- slab model of the antipolar orthorhombic Pbca ZrO₂ (100) surface (free-standing, 6 cation layers), orientation given for a 10.1 × 5.3 × 5.1 Å bulk cell, top and bottom each with 2 × (O exchanged for 2 F) per 27 Å²: one-shot HSE06 on r²SCAN+rVV10 orbitals and geometries (remark: not checked against measurements; the bare film is only metastable) energy change from the bare film (per O replaced by 2 F, taking up HF and giving off H2O, negative if favorable) -2.324 eV, change in ionisation energy from the bare film (from the bulk band edge, mean of both faces) 0.32 eV